| compound | symmetry | system | method | result |
|---|---|---|---|---|
| the transition state of the gas-phase protolysis Zn(C2H5)2 + (CH3)2NNH2 → Zn(CH3N(CH3)NH)(C2H5) + C2H6 | - | singlet path | ωB97X-D3(BJ) | modulus of the imaginary frequency ω‡ 1556 cm-1; d(Zn–H) of the additional bond between the reactants 1.85 Å; Mayer bond order for the additional inter-reactant Zn-H bond 0.14; Hirshfeld group charge Q of the atoms originating from the first reactant 0.06 e |
| ruthenium (Ru) | Fm-3m, #225 | (110)-oriented surface, 16.1 Å thick slab, relaxed (1×1) surface, cleaved between atomic layers 1.34 Å apart, Ru atom 1.12 Å below the topmost atom | r²SCAN | outward relaxation relative to the bulk-terminated position 0.07 Å; lateral displacement relative to the bulk-terminated position 0.00 Å; QTAIM atomic charge 0.00 e; nearest-neighbour Ru-Ru distance 2.572 Å |